Task: estimate the r²SCAN (on a learned potential's structures, which DFT didn't relax again where its forces were small, with any size correction from that potential's own relaxations) result for cubic sodium thioantimonate (I-43m, No. 217) (ion: Na, by: vacancy, directions: 3).
Answer: activation barrier for sodium vacancy migration in three dimensions 0.03 eV